Q: What does PET-MAD (a learned potential, unrelaxed) give for S for Ge in the film (site 15, with 5 Ti, 2 Ge and 2 Si as neighbours) at a contact of amorphous Ti0.50(Si,Ge)0.50 on Si0.5Ge0.5, wide sample 4?
A: The E_seg relative to the bulk is -1.79 eV.

Task: estimate the r2SCAN (VASP, relaxed, k points: 4) result for a-Ti₀.₅₀(Si,Ge)0.50/Si₀.₅Ge₀.₅ (contact sample 1, dopant: P on Ge, plane 3, site 4, NN: 2 Ge, 2 Si).
Answer: E_seg relative to the bulk -0.282 eV, electron barrier height shift -0.432 eV and ΔV (doped − undoped) -2.18 Å3

Q: What does r2SCAN (VASP, unrelaxed) give for antimony replacing silicon at site 1 (surrounded by 1 Ge and 3 Si) in atomic layer 4 of sample 4 of an amorphous Ti₀.₃₃(Si,Ge)0.67 contact on Si₀.₅Ge₀.₅?
A: The E_seg relative to the bulk is -0.2 eV and the electron barrier height shift is -0.610 eV.

Task: estimate the PET-MAD (a learned potential, unrelaxed) result for B substituting for Si on the film side of the a-Ti₀.₃₃(Si,Ge)0.67/Si₀.₅Ge₀.₅ contact (site 6, coordinated to 6 Ti, 1 Ge and 1 Si, sample 2).
Answer: E_seg relative to the bulk -0.154 eV

Task: estimate the HSE06 with spin–orbit coupling result for substitutional Ga on Si site 1 (3 Ge and 1 Si neighbours) in plane 1 of the a-Ti₀.₅₀(Si,Ge)0.50/Si₀.₅Ge₀.₅ contact (wide sample 10).
Answer: E_seg relative to the bulk -0.58 eV and electron barrier height shift 0.0984 eV

Q: What does PET-MAD (a learned potential, unrelaxed) give for a-Ti₀.₃₃Si₀.₆₇/Si interface model 3 with In_Si in plane 3 (site 1, 4 Si in the first shell)?
A: The E_seg relative to the bulk is 0.163 eV.

Q: What does PET-MAD (a learned potential, unrelaxed) give for sample 8 of the Si/amorphous Ti₀.₅₀Si₀.₅₀ junction with Si replaced by B at site 13 of the film (neighbour shell of 6 Ti and 1 Si)?
A: The E_seg relative to the bulk is -0.546 eV.